Calculated properties

| formula | space group | system | theory | remark | result |
|---|---|---|---|---|---|
| N2H4/Ru(0001) precovered with cod at a density of 1.3 nm⁻² | - | 1.59 nm² cell, cod: 1,5-cyclooctadiene | RPBE//rev-vdW-DF2 | the same calculation in rev-vdW-DF2 missed its lab check on clean surfaces | adsorbate binding energy (negative = attractive) -0.40 eV |
| interstitial Bi in amorphous TaN | - | relaxed from the largest voids, site-averaged | RPBE on r2SCAN geometries | the same calculation in r2SCAN missed its lab check; a learned potential made the glass; other atoms move most in some hops; an estimate, as the glass settled further at some sites; single hops understate the barrier to diffusion | saddle-point solution energy of the lowest-barrier hop vs. bulk Bi 5.36 eV |
| Si(100)-(2×1) with the dangling bond of each dimer atom saturated by H | - | band of the N-C stretch of CH2 bonded to C and N (mixed with the N-C stretch of CH3 bonded to N; the higher in wavenumber of 2 such; 3 modes per cell) at the reacting site after the step Si-H* + Hf(NEtMe)4 → Si-Hf(NEtMe)3* + HNEtMe, cell covering 1.2 square nanometres | PBEsol | not checked against measurements; the product may have lower forms | infrared intensity I⊥ (per cell, field perpendicular to the surface plane) 8.6 km/mol |
| 4H-carborundum | - | interstitial O adjacent to Ti at the Si position (O_i–Ti_Si), 4H polytype, charge -1, spin 1/2, on the quasi-cubic site of Si, about Cs symmetry, nucleus: Si with 4 C at 1.84 to 1.91 Å, 2.97 Å from the atom with the most spin, mean of 2 alike | PBEsol on HSE06 geometries | this charge is never the stable one; sensitive to the k-mesh; rough, as it's sensitive to the k-mesh; the isotropic part lacks core polarization | A_iso(²⁹Si) -8.95 MHz; ²⁹Si anisotropic HFCC A_aniso (A∥ = A_iso + 2A_aniso) -1.96 MHz |
| rhombohedral IGZO (ZnInGaO4) | R3m | Mg at the Ga position (MgGa), ordered model, q = -1, n_def = 1×10²⁰ cm⁻³, without phonon-carrier scattering | r2SCAN + T-matrix and Boltzmann transport | this method missed its lab check on dopants that give free carriers; the defect's scattering is probably a little low; the real, disordered material conducts heat much less well | average inverse relaxation time for phonon-defect scattering at 1.5 THz (force-constant change ΔK only) 0.25 ns⁻¹; average inverse relaxation time for phonon-defect scattering at 2 THz (force-constant change ΔK only) 0.84 ns⁻¹ |
| amorphous Ga-Zn oxide (Ga:Zn = 5:1) | - | O atom (bonded to 2 Ga and 2 Zn; 2.81 Å from the defect) at an O vacancy (charge 0; the missing O was bonded to 3 Ga; nearest metals Ga at 1.5 Å, Ga at 1.6 Å, Ga at 2.3 Å, Ga at 3.4 Å and Ga at 3.4 Å) | LAK on r2SCAN geometries | such values missed their lab check; a learned potential made the glass; the sign means little, as η is near 1 | nuclear quadrupole coupling constant C_Q of ¹⁷O -1.76 MHz |
| Si0.5Ge0.5(100) surface with OH bound to the Si atom and H to the Ge atom of each dimer, on alternating sides of the row | - | Cl atom (bonded to Si of the surface) of reacted Cl2 (split into Cl (on Ge) and Cl (on Si)), areal coverage of 0.82 per square nanometer | r2SCAN ΔSCF on r2SCAN+rVV10 geometries | not checked against measurements; one random arrangement of the alloy; other products may be lower | Cl 2p3/2 binding energy shift relative to Cl bonded to Cl in gas-phase Cl2 -4.25 eV; initial-state contribution to the Cl 2p3/2 core-level shift relative to Cl bonded to Cl in gas-phase Cl2 -1.78 eV; Cl 2p3/2 binding-energy shift due to final-state effects (relative to Cl bonded to Cl in Cl2 gas) -2.47 eV |
| reaction 5 Ti(CH3)2Cp2(g) + 13 Si2H6(g) → Ti5Si3(s) + 10 cyclo[CH(SiH3)CHCHCHCH](g) + 5 C2H4(g) + 3 H2(g) + 13 SiH4(g) | - | - | ωB97M-V with measured sublimation enthalpies and rev-vdW-DF2's formation energy of the solid | this method missed its lab check | ΔH_298K for the reaction 2.09 eV |